First-principles data

When F on O's site next to Sc on Hf's site in monoclinic HfO2 [P21/c] (charge -1, spin 1/2, on the O site with 3 Hf at a mean 2.08 Å, about C1 symmetry, nucleus: Hf with 7 O at 2.05 to 2.24 Å, 3.39 Å from the atom with the most spin) is calculated with HSE06 (remark: hardly checked against measurements for such a metal; the orbital term is left out, and may be large; the isotropic part lacks core polarization), the principal ¹⁷⁷Hf hyperfine value (smallest in size) is 17.5 MHz, the principal ¹⁷⁷Hf hyperfine value (middle in size) is 20.4 MHz and the principal ¹⁷⁷Hf hyperfine value (largest in size) is 20.6 MHz.